Calculated properties

Ru(0001) with one fcc-bound H atom per top-layer Ru atom, I atom (bonded to 3 Ru of the surface) of reacted SiI4 (split into I3Si (on Ru) and I (on Ru)), adsorbed at a surface density of 0.99 × 10¹⁴ per cm²
functional: r2SCAN+rVV10
remark: other products may be lower
shortest adsorbate–surface I–Ru distance: 2.73 Å
max. I-Ru bond length (adsorbate-substrate): 2.76 Å
height relative to the topmost heavy atom of the surface before adsorption: 2.3 Å

a single Mo adatom on Al(100)
functional: transition-state theory on r2SCAN+rVV10
remark: this method missed its lab check on barriers; the adatom is metastable, as it's lower once it enters or rearranges the surface; functionals disagree on its spin; the prefactor is assumed, and may be tenfold off; only a scale, as the barrier is under 3 kT
per-path rate constant for adatom exchange with a surface atom at 400 °C: 7.2e+11 s⁻¹

hydroxylated β-Ga$_{2}$O$_{3}$(010) surface (initially 5.8 terminal OH nm⁻² and 5.8 bridging OH nm⁻²) at an adsorbed HCl coverage of 5.8 nm⁻², reaction HCl(g) → HCl(surface, split or whole), 1.37 nm² supercell
functional: HSE06//r2SCAN+rVV10
remark: not checked against measurements; a rebuilt layer, which a real surface needn't reach
coverage-averaged reaction energy, 0 → this coverage: -1.00 eV
average reaction energy from 4.4 per nm² to this coverage: -1.16 eV

an extra Ru atom in amorphous Nb2O5, charge +4, Fermi level at mid-gap, mean over cells' lowest sites
functional: r2SCAN+rVV10 on r2SCAN geometries
remark: not checked against measurements; a learned potential made the glass; the glass settled further in some cells
solution energy referenced to bulk Ru: -0.22 eV
incorporation energy relative to an isolated Ru atom: -6.89 eV